Simulation summary

Formula, Space group, System, Method, Remark, Result
(111)-oriented bixbyite In2O3 with a bare surface, -, "surface In atom (bonded to 5 O, and to Cl of the adsorbate; 1.0 Å below the adsorbate-free surface's top heavy atom; one of 2 alike) beside reacted TaCl5 (split into Cl4Ta (on In and O) and Cl (on In)), surface concentration Γ = 0.56 nm⁻²", r²SCAN on r²SCAN+rVV10 geometries, other products may be lower, "ground-state QTAIM charge of In 1.91 e; Bader atomic charge q(In) in the core-hole final state, hole charge counted 2.35 e"
osmium, "P63/mmc, hexagonal", "vacancy-assisted indium migration, substitutional on the Os site, paired with V_Os", r2SCAN, -, Bader charge of In in the lowest-energy configuration 0.75 e; In magnetic moment in the lowest-energy configuration 0 Bohr magnetons; defect relaxation volume in the ground state 0.8 Å³; d_min(In-Os) in the lowest-energy configuration 2.69 angstrom
ruthenium monosilicide, "Pm-3m, cubic", indium on the ruthenium site, r2SCAN, -, q_Bader(In) 0.55 e; atomic magnetic moment of indium 0 Bohr magnetons; relaxation volume 11.0 Å³; nearest In–Si separation 2.66 angstrom; nearest In–Ru separation 2.91 angstrom